DFT results

crystal  space group  theory  remark  energy relative to the Imma order with 46% unlike pairs [meV/atom]
monoclinic MgAg₂TeSe₄  P2/m, #10  WC  doubtful: it includes the strain energy of another functional's geometry  0.323